Simulation summary

triclinic HfZr3Se8 [P1]; rev-vdW-DF2 (remark: doubtful: it includes the strain energy of another functional's geometry); mixing energy relative to ZrSe2 and HfSe2 in the Pca21 structure: -0.088 meV atom⁻¹